DFT results

β-Ga₂O₃ (C2/m, no. 12), Zr-for-Ga substitution, 1×10²⁰ defects per cm³ on octahedral gallium sites, each of charge +1, ignoring scattering by free electrons and holes
functional: r2SCAN + T-matrix and Boltzmann transport
remark: this method missed its lab check on dopants that give free carriers; the defect's scattering is probably a little low
avg. phonon-defect scattering rate (ΔIFC only, f = 1.5 THz): 0.83 ns⁻¹
avg. phonon-defect scattering rate (ΔIFC only, f = 2 THz): 4.3 ns⁻¹
avg. phonon-defect scattering rate (ΔIFC only, f = 3 THz): 59 ns⁻¹
avg. phonon-defect scattering rate (ΔIFC only, f = 4 THz): 64 ns⁻¹
avg. phonon-defect scattering rate (ΔIFC only, f = 6 THz): 39 ns⁻¹

4H-SiC, F-for-C substitution, polytype 4H, h site of the C sublattice, charge q = +1, relaxed geometry with off-site F, free-carrier scattering omitted, defect density 1e20/cm³
functional: PBEsol (partly with r2SCAN force constants) + T-matrix and Boltzmann transport
remark: the same calculation in r2SCAN missed its lab check on dopants that give free carriers; the defect's scattering is probably a little low; from a small supercell, whose images affect the defect strongly; rough, as an atom is too loosely held to be harmonic
avg. phonon-defect scattering rate (ΔIFC only, f = 2 THz): 2.4 ns⁻¹
avg. phonon-defect scattering rate (ΔIFC only, f = 3 THz): 26 ns⁻¹
avg. phonon-defect scattering rate (ΔIFC only, f = 4 THz): 330 ns⁻¹
avg. phonon-defect scattering rate (ΔIFC only, f = 6 THz): 160 ns⁻¹
avg. phonon-defect scattering rate (ΔIFC only, f = 8 THz): 98 ns⁻¹
avg. phonon-defect scattering rate (ΔIFC only, f = 12 THz): 99 ns⁻¹

cubic diamond (C), H in an interstitial position, charge state q = 0, spin S = 1/2, defect density 1×10²⁰ cm⁻³
functional: PBEsol (partly with r2SCAN force constants) + T-matrix and Boltzmann transport
remark: the same calculation in r2SCAN missed its lab check; leaves out scattering by the defect's spin or reorientation; from a small supercell, whose images affect the defect strongly
avg. phonon-defect scattering rate (ΔIFC only, f = 4 THz): 0.068 ns⁻¹
avg. phonon-defect scattering rate (ΔIFC only, f = 6 THz): 0.38 ns⁻¹
avg. phonon-defect scattering rate (ΔIFC only, f = 8 THz): 1.4 ns⁻¹
avg. phonon-defect scattering rate (ΔIFC only, f = 12 THz): 12 ns⁻¹
avg. phonon-defect scattering rate (ΔIFC only, f = 16 THz): 70 ns⁻¹
avg. phonon-defect scattering rate (ΔIFC only, f = 24 THz): 46 ns⁻¹

ZnO, Sb-for-Zn substitution, q = +3, defect density 1×10²⁰ cm⁻³, without phonon-carrier scattering
functional: HSE06 (partly with r2SCAN force constants) + T-matrix and Boltzmann transport
remark: the same calculation in r2SCAN missed its lab check on dopants that give free carriers; the defect's scattering is probably a little low; the change in the bonds probably reaches beyond the atoms calculated
avg. phonon-defect scattering rate (ΔIFC only, f = 1.5 THz): 9.0 ns⁻¹
avg. phonon-defect scattering rate (ΔIFC only, f = 2 THz): 41 ns⁻¹
avg. phonon-defect scattering rate (ΔIFC only, f = 3 THz): 110 ns⁻¹
avg. phonon-defect scattering rate (ΔIFC only, f = 4 THz): 100 ns⁻¹

InP, Sc-for-In substitution, neutral defects at 1e20 cm⁻³
functional: HSE06 (partly with r2SCAN force constants) + T-matrix and Boltzmann transport
remark: the same calculation in r2SCAN missed its lab check
avg. phonon-defect scattering rate (ΔIFC only, f = 0.5 THz): 0.047 ns⁻¹
avg. phonon-defect scattering rate (ΔIFC only, f = 1 THz): 1.1 ns⁻¹
avg. phonon-defect scattering rate (ΔIFC only, f = 1.5 THz): 9.2 ns⁻¹
avg. phonon-defect scattering rate (ΔIFC only, f = 2 THz): 23 ns⁻¹
avg. phonon-defect scattering rate (ΔIFC only, f = 3 THz): 8.6 ns⁻¹

GaN, H-for-N substitution, q = 0, H displaced into an interstitial–vacancy-like geometry, n_def = 1 × 10²⁰ cm⁻³
functional: HSE06 (partly with r2SCAN force constants) + T-matrix and Boltzmann transport
remark: the same calculation in r2SCAN missed its lab check; from a small supercell, whose images affect the defect strongly
avg. phonon-defect scattering rate (ΔIFC only, f = 1 THz): 0.55 ns⁻¹
avg. phonon-defect scattering rate (ΔIFC only, f = 1.5 THz): 3.9 ns⁻¹
avg. phonon-defect scattering rate (ΔIFC only, f = 2 THz): 23 ns⁻¹
avg. phonon-defect scattering rate (ΔIFC only, f = 3 THz): 110 ns⁻¹
avg. phonon-defect scattering rate (ΔIFC only, f = 4 THz): 84 ns⁻¹
avg. phonon-defect scattering rate (ΔIFC only, f = 6 THz): 73 ns⁻¹

GaAs, Si-for-Ga substitution, q = +1, defect density 1×10²⁰ cm⁻³, without phonon-carrier scattering
functional: HSE06 (partly with r2SCAN force constants) + T-matrix and Boltzmann transport
remark: the same calculation in r2SCAN missed its lab check on dopants that give free carriers; the defect's scattering is probably a little low
avg. phonon-defect scattering rate (ΔIFC only, f = 0.5 THz): 0.0016 ns⁻¹
avg. phonon-defect scattering rate (ΔIFC only, f = 1 THz): 0.029 ns⁻¹
avg. phonon-defect scattering rate (ΔIFC only, f = 1.5 THz): 0.29 ns⁻¹
avg. phonon-defect scattering rate (ΔIFC only, f = 2 THz): 3.5 ns⁻¹
avg. phonon-defect scattering rate (ΔIFC only, f = 3 THz): 17 ns⁻¹
avg. phonon-defect scattering rate (ΔIFC only, f = 4 THz): 1.1 ns⁻¹

Si, substitutional Ir impurity, q = +1, defect density 1×10²⁰ cm⁻³, without phonon-carrier scattering
functional: HSE06 (partly with r2SCAN force constants) + T-matrix and Boltzmann transport
remark: the same calculation in r2SCAN missed its lab check on dopants that give free carriers; from a small supercell, whose images affect the defect strongly
avg. phonon-defect scattering rate (ΔIFC only, f = 1 THz): 0.029 ns⁻¹
avg. phonon-defect scattering rate (ΔIFC only, f = 1.5 THz): 0.14 ns⁻¹
avg. phonon-defect scattering rate (ΔIFC only, f = 2 THz): 0.43 ns⁻¹
avg. phonon-defect scattering rate (ΔIFC only, f = 3 THz): 3.2 ns⁻¹
avg. phonon-defect scattering rate (ΔIFC only, f = 4 THz): 36 ns⁻¹
avg. phonon-defect scattering rate (ΔIFC only, f = 6 THz): 62 ns⁻¹

β-Si₃N₄, O in an interstitial position, q = -2, defect density 1×10²⁰ cm⁻³, without phonon-carrier scattering
functional: PBEsol (partly with r2SCAN force constants) + T-matrix and Boltzmann transport
remark: the same calculation in r2SCAN missed its lab check on dopants that give free carriers; the defect's scattering is probably a little low; this method makes the pure crystal's conductivity far too high
avg. phonon-defect scattering rate (ΔIFC only, f = 2 THz): 0.52 ns⁻¹
avg. phonon-defect scattering rate (ΔIFC only, f = 3 THz): 6.0 ns⁻¹
avg. phonon-defect scattering rate (ΔIFC only, f = 4 THz): 7.4 ns⁻¹
avg. phonon-defect scattering rate (ΔIFC only, f = 6 THz): 68 ns⁻¹
avg. phonon-defect scattering rate (ΔIFC only, f = 8 THz): 120 ns⁻¹
avg. phonon-defect scattering rate (ΔIFC only, f = 12 THz): 120 ns⁻¹

cubic BAs (F-43m), interstitial N, charge -1, no free-carrier scattering, 1e20 defects/cm³
functional: PBEsol (partly with r2SCAN force constants) + T-matrix and Boltzmann transport
remark: the same calculation in r2SCAN missed its lab check on dopants that give free carriers; from a small supercell, whose images affect the defect strongly; rough, as an atom is too loosely held to be harmonic; rough, as it relaxed to another structure than r2SCAN's; that move may be an artifact of one k-point; rough, as its distortion may be an artifact of one k-point
avg. phonon-defect scattering rate (ΔIFC only, f = 1.5 THz): 0.12 ns⁻¹
avg. phonon-defect scattering rate (ΔIFC only, f = 2 THz): 0.48 ns⁻¹
avg. phonon-defect scattering rate (ΔIFC only, f = 3 THz): 21 ns⁻¹
avg. phonon-defect scattering rate (ΔIFC only, f = 4 THz): 50 ns⁻¹
avg. phonon-defect scattering rate (ΔIFC only, f = 6 THz): 35 ns⁻¹
avg. phonon-defect scattering rate (ΔIFC only, f = 8 THz): 34 ns⁻¹